Calculated properties

Co2NiPd (space group P21/m)
functional: PET-OMat-S (machine-learned potential)
softest optical mode frequency at q = 0 (negative if unstable): 72.69 1/cm

Ir21B6Sn2 (space group #225), P = 10 GPa
functional: DFT (r2SCAN)
lattice parameter along the a axis: 11.39 Å
volumetric mass density: 19.51 g/cc
mean NN distance: 2.300 Å
shortest Ir–X distance (X in the first shell): 2.237 Å
first-shell Ir bond distance (max.): 2.689 Å
relative change in volume ΔV/V0: -2.795 %

Sc3S (space group #63), +1.5% [010] uniaxial strain
functional: r²SCAN-L
near-Fermi-level density of states (DOS, window half-width ≈ 0.2 eV): 0.912 states/eV per atom

RuNbLiSi (space group #216)
functional: evGW0@r²SCAN
computed Eg: 0.45 eV

Li4OBr2 (space group I4/mmm), -1% biaxial strain in the (110) plane
functional: AM05
computed min. direct gap: 4.887 eV

CuMnYAs2 (space group #119)
functional: DFT (PBEsol)
remark: not the ground state
near-Fermi-level density of states (DOS, window half-width ≈ 0.2 eV): 0.695 states/eV per atom
spin polarization around the Fermi energy: -32.69 %
highest spin moment of any atom: 2.857 μB
MAE per atom (> 0 for easy axis): -0.050 meV atom⁻¹
uniaxial magnetocrystalline anisotropy constant Ku (positive for easy axis): -0.475 MJ/m³
element-resolved orbital moment for the most magnetic element: 0.028 μB

H5NCl2 (space group Imm2)
functional: rev-vdW-DF2
lattice parameter along the a axis: 5.492 Å
lattice parameter b: 5.921 Å
c-axis lattice parameter: 6.820 Å
volumetric mass density: 1.347 g/cc
mean NN distance: 1.235 Å

Ag2Mg3P2S (space group #123), P = 4 GPa
functional: DFT (PBEsol)
near-Fermi-level density of states (DOS, window half-width ≈ 0.2 eV): 0.383 states/eV per atom

MnMgSi (space group #129)
functional: rVV10
elastic stiffness constant C13: 53.87 GPa
elastic stiffness constant C33: 172.7 GPa
elastic stiffness constant C44: 46.66 GPa
highest spin moment of any atom: 1.825 μB
MAE per atom (> 0 for easy axis): 0.078 meV atom⁻¹
uniaxial magnetocrystalline anisotropy constant Ku (positive for easy axis): 0.800 MJ/m³

PtRb2BrCl2I (space group #38)
functional: PET-OMat-S (machine-learned potential)
softest optical mode frequency at q = 0 (negative if unstable): 35.81 1/cm

VBaI4 (space group #10), spin spiral, turn angle 120°
functional: DFT (LDA)
net magnetic moment μ: 0.00 μB per atom

Sr4Cr3O10 (space group I4/mmm), +1.6% biaxial strain in the (001) plane
functional: DFT (r2SCAN)
remark: not the ground state
V/N: 12.2 A^3/atom